Computed values

* HgO (mercury oxide) (P3_221, #154), cobalt-on-mercury substitution, 1 out of 12: LDA (remark: doubtful: the moment doesn't fit the electron count, so bands are partly filled on this k-mesh) net spin moment of the cell 3.188 μB, largest spin moment on one atom 2.483 μB
* ScInN2 (scandium indium nitride) (C2/c, #15), neutral nitrogen interstitial, 32-site supercell: MS1 net spin moment of the cell 1 μB, largest spin moment on one atom 0.250 μB
* Cd3MgS2Se2 (Fmm2, #42), arsenic-on-sulfur substitution, 1 out of 8: r²SCAN net spin moment of the cell 1 μB, largest spin moment on one atom 0.394 μB
* Al5P4Sb (I-4, #82), tin-on-phosphorus substitution, 1 out of 16: GGA-PBEsol net spin moment of the cell 0.994 μB, largest spin moment on one atom 0.135 μB
* GaAl2P3 (gallium aluminum phosphide) (P3m1, #156), neutral phosphorus vacancy (next to 3 Al and 1 Ga), 24-site supercell: LDA (remark: doubtful: the moment doesn't fit the electron count, so bands are partly filled on this k-mesh) net spin moment of the cell 0.770 μB, largest spin moment on one atom 0.045 μB
* BiCu2YO2Se2 (P4mm, #99), phosphorus-on-selenium substitution (site 1 of 2), 1 out of 8: optB88-vdW (remark: doubtful) net spin moment of the cell 0.332 μB, largest spin moment on one atom 0.047 μB
* La2LuScO6 (lanthanum lutetium scandium oxide) (P-6m2, #187), fluorine-on-oxygen substitution (next to 3 Lu), 1 out of 24: DD-r²SCANH net spin moment of the cell 1 μB, largest spin moment on one atom 0.049 μB
* huanzalaite (WMgO4), cobalt-on-tungsten substitution, x_Co = 12.5%: GGA-PBEsol net spin moment of the cell 3 μB, largest spin moment on one atom 1.382 μB
* BaPbCl4 (P4/mmm), neutral Cl vacancy, 24-atom cell: GGA-PBEsol (remark: doubtful: the cell isn't fully relaxed) net spin moment of the cell 0.481 μB, largest spin moment on one atom 0.051 μB
* karrooite (Ti2MgO5), gallium-on-magnesium substitution, 1 out of 6: r²SCAN net spin moment of the cell 1 μB, largest spin moment on one atom 0.089 μB
* Cs2RbFeF6 (cesium rubidium iron fluoride) (Fm-3m, #225), neutral interstitial lithium atom, 30-site supercell: r²SCAN net spin moment of the cell 14 μB, largest spin moment on one atom 4.067 μB
* Al7InP3As5 (Cm, #8), neutral arsenic vacancy (site 3 of 5), 48-site supercell: GGA-PBEsol net spin moment of the cell 1 μB, largest spin moment on one atom 0.081 μB
* Ca3Y3AgS8 (calcium yttrium silver sulfide) (R-3m, #166), neutral calcium vacancy, 30-site supercell: MS1 net spin moment of the cell 2 μB, largest spin moment on one atom 0.263 μB
* BiMnAsO5 (P-1, #2), nickel-on-manganese substitution, 1 out of 4: GGA-PBEsol net spin moment of the cell 3 μB, largest spin moment on one atom 4.150 μB
* MgCd2S3 (magnesium cadmium sulfide) (P3m1, #156), nitrogen-on-sulfur substitution (site 1 of 6), 1 out of 18: DD-r²SCANH (remark: doubtful) net spin moment of the cell 0.499 μB, largest spin moment on one atom 0.201 μB
* Fr4TeO5 (I4, #79), tantalum-on-tellurium substitution, 1 out of 4: HSE net spin moment of the cell 1 μB
* CuH3NCl (I2_13, #199), neutral hydrogen vacancy, 48-site supercell: LDA net spin moment of the cell 0.999 μB, largest spin moment on one atom 0.341 μB
* Rh7Ni intermetallic (Fm-3m, #225), neutral rhodium vacancy (next to 2 Ni and 10 Rh), 32-site supercell: r²SCAN (remark: doubtful) net spin moment of the cell 11.65 μB
* Cu2MgSiSSe3 (Cm, #8), chlorine-on-sulfur substitution, 1 out of 4: GGA-PBEsol net spin moment of the cell 0.999 μB, largest spin moment on one atom 0.202 μB
* Ra2IrNiO6 (radium iridium nickel oxide) (Fm-3m, #225), neutral nickel interstitial, 30-site supercell: N12 (remark: doubtful: the moment doesn't fit the electron count, so bands are partly filled on this k-mesh) net spin moment of the cell 4.898 μB, largest spin moment on one atom 1.418 μB
* MnCr2TiSe6 (manganese chromium titanium selenide) (R3, #146), tin-on-chromium substitution (site 1 of 2), 1 out of 6: r²SCAN (remark: doubtful: the moment doesn't fit the electron count, so bands are partly filled on this k-mesh) net spin moment of the cell 0.880 μB, largest spin moment on one atom 4.279 μB
* CdCr2S4 (I41/amd), Al substituting for Cd, 1 in 4: r²SCAN (remark: doubtful: the moment doesn't fit the electron count, so bands are partly filled on this k-mesh) net spin moment of the cell 24.89 μB, largest spin moment on one atom 3.169 μB
* GaAl4P2Sb3 (Imm2), neutral Sb vacancy (next to 4 Al), 30-atom cell: r²SCAN+D4 net spin moment of the cell 1 μB, largest spin moment on one atom 0.198 μB
* BaBF5 (Pmn2_1, #31), germanium-on-boron substitution, 1 out of 4: r²SCAN+rVV10 net spin moment of the cell 1 μB, largest spin moment on one atom 0.389 μB
* stannite Cu2CdSnSe4 (I-42m), Mn substituting for Cu, 1 in 10: r²SCAN (remark: doubtful: the moment doesn't fit the electron count, so bands are partly filled on this k-mesh) net spin moment of the cell 4.38 μB, largest spin moment on one atom 4.371 μB
* AgKSiF6 (P312, #149), neutral interstitial oxygen atom, 27-site supercell: BEEF-vdW net spin moment of the cell 1.998 μB, largest spin moment on one atom 0.975 μB
* chalcopyrite-type ZnSiP2, hafnium-on-zinc substitution, 1 out of 8: BEEF-vdW (remark: doubtful) net spin moment of the cell 1.927 μB
* layered NbLiO2, magnesium-on-niobium substitution, 1 out of 8: r²SCAN (remark: doubtful: the moment doesn't fit the electron count, so bands are partly filled on this k-mesh) net spin moment of the cell 1.362 μB, largest spin moment on one atom 0.284 μB
* palmierite-type Nb2Ba3O8, zirconium-on-barium substitution (4-fold site), 1 out of 6: LDA (remark: doubtful: the moment doesn't fit the electron count, so bands are partly filled on this k-mesh) net spin moment of the cell 1 μB, largest spin moment on one atom 0.347 μB
* Mg4SSe3 (Pmn2_1, #31), phosphorus-on-sulfur substitution, 1 out of 4: BEEF-vdW net spin moment of the cell 1 μB, largest spin moment on one atom 0.300 μB
* BaPbF6 (barium lead fluoride) (R-3m, #166), oxygen-on-fluorine substitution, x_O = 8.33%: TASK net spin moment of the cell 1 μB, largest spin moment on one atom 0.854 μB
* InGaAl4As6 (indium gallium aluminum arsenide) (P3m1, #156), neutral arsenic antisite on the gallium site, 48-site supercell: GGA-PBEsol (remark: doubtful) net spin moment of the cell 0.178 μB, largest spin moment on one atom 0.016 μB